DFT results

Task: estimate the PBE0-D3(BJ) result for the gas-phase reaction InCl2(NiPr2) → InCl2(NHiPr) + propene.
Answer: magnitude of the transition state's imaginary frequency 1294 cm-1, C-H distance in the transition state (breaking bond) 1.650 Å, N-C distance in the transition state (breaking bond) 1.560 Å and N-H distance in the transition state (forming bond) 1.166 Å

Task: estimate the PBE0-D3(BJ)//ωB97X-D3(BJ) result for gaseous RhI3 (name: rhodium triiodide) (remark: not checked against measurements; a ground state's spin is unsure).
Answer: vertical ionization energy 8.50 eV, adiabatic ionization energy (the cation is rearranged) 8.62 eV and adiabatic electron affinity 3.82 eV

Task: estimate the harmonic transition-state theory on r2SCAN+rVV10//rev-vdW-DF2 result for the reaction TaF5* + AlCl2* → TaF4* + AlCl2F* on Al-terminated Al3Ta(110) (remark: the same calculation in rev-vdW-DF2 missed its lab check on barriers).
Answer: log10 of the forward rate constant in s⁻¹ (200 °C, per site at unit coverages) 12.1, log10 of the forward rate constant in s⁻¹ (300 °C, per site at unit coverages) 12.2, log10 of the forward rate constant in s⁻¹ (400 °C, per site at unit coverages) 12.2 and log10 of the backward rate constant in s⁻¹ (300 °C, per site at unit coverages) 4.5

Task: estimate the transition-state theory on optB88-vdW//r2SCAN+rVV10 result for bis(ethylcyclopentadienyl)ruthenium adsorbed on a full inhibitor layer of benzotriazole (bound by benzotriazole + NH2* → C6H4N3* + NH3; 3.4 per nm²), less one molecule per cell, on amorphous Si₃N₄ film surface with NH₂ and NH site densities of 4.3 and 4.3 nm⁻², respectively (1.16 nm² cell, gas at 10 Pa) (remark: not checked against measurements; one patch of a glass that a learned potential made; the slab has a lower form; with estimated vibrations).
Answer: log10 of the equilibrium fractional coverage by the intact molecule, ignoring reactions (250 °C) -1.9